Calculated properties

Os3IrSi4 (space group R3); r2SCAN meta-GGA; theoretical band-gap energy 0.0 eV
tetragonal TiNi₁₁Be₈ (space group P4/mmm, tetragonal); r2SCAN meta-GGA; theoretical band-gap energy 0.0 eV